CdZn3Si4As8 (No. 81); HSE06; crystallographic density D_x: 4.76 g/cc; energy relative to the most stable decomposition products: 9 meV per atom
BeB2O4 (No. 2); r2SCAN; bulk modulus B_0: 262 GPa
AgCuAl2Se4 (No. 121); HSE06; calculated minimum vertical gap between the valence and conduction bands: 1.76 eV; crystallographic density D_x: 4.83 g/cc; energy relative to the most stable decomposition products: 34 meV per atom
Mn6MoReN8 (F-43m); r2SCAN; modulus of elasticity in shear: 48 GPa; Young's modulus E: 127 GPa
Cr2NbO6 (No. 13); r2SCAN+U; crystallographic density D_x: 4.72 g/cc; energy relative to the most stable decomposition products: 66 meV per atom; density of states at the Fermi level: 0.06 per eV per atom
Sr3Ta3Ni4 (No. 166); r2SCAN; crystallographic density D_x: 6.44 g/cc; energy relative to the most stable decomposition products: 308 meV per atom; crystal binding energy relative to isolated atoms: 4.69 eV per atom; density of states at the Fermi level: 0.86 per eV per atom
Mg8Fe2O11 (No. 2); HSE06; calculated bandgap: 3.43 eV
CuCoF3 (No. 167); r2SCAN+U; enthalpy of formation: -1.79 eV per atom